DFT results

Q: What does HSE06 give for Cu3ScAl2O6 (space group C2/m) (remark: doubtful: it includes the strain energy of another functional's geometry)?
A: The E_mix (ref. CuAlO2 and CuScO2, both R-3m) is 35.45 meV per atom.